## SbAsTe₂Se [C2/m]
r2SCAN+rVV10 results
mean atomic volume: 29.2 Å³/atom

## Ta₂O₂N [P-6]
DFT-r2SCAN results
mean atomic volume: 11.6 Å³/atom

## beryllium sulphide [P6₃mc]
DFT-r2SCAN results
mean atomic volume: 14.4 Å³/atom

## PtScSi [Pnma]
DFT-r2SCAN results
mean atomic volume: 16.6 Å³/atom

## RuY₃Sb₄ [Pbcm]
r2SCAN+rVV10 results
mean atomic volume: 26.5 Å³/atom

## SnInV₄Nb₂ [P4/mmm]
DFT-r2SCAN results
mean atomic volume: 16.8 Å³/atom

## Mn3CoAlGe [P4mm]
DFT-r2SCAN results
mean atomic volume: 13.8 Å³/atom

## Bi₄Zn₃NiSc [P6₃/mmc]
r2SCAN+rVV10 results
mean atomic volume: 22.2 Å³/atom

## Hf2Zr2Mn6InGa [P2]
DFT-r2SCAN results
mean atomic volume: 17.3 Å³/atom

## AlGe [Cmcm]
DFT-r2SCAN results
mean atomic volume: 19.7 Å³/atom

## IrCaO₄ [C2/c]
DFT-r2SCAN results
mean atomic volume: 11.8 Å³/atom

## BaW2O7 [P21/c]
DFT-r2SCAN results
mean atomic volume: 13.7 Å³/atom

## GaSc₃O₆ [Ia-3]
r2SCAN+U results
mean atomic volume: 11.4 Å³/atom

## AuVCl6 [P21/c]
r2SCAN+U+rVV10 results
mean atomic volume: 24.4 Å³/atom

## Au2SbI [I41/amd]
r2SCAN+rVV10 results
mean atomic volume: 29.1 Å³/atom

## copper manganese arsenide [P4/nmm]
DFT-r2SCAN results
mean atomic volume: 16.5 Å³/atom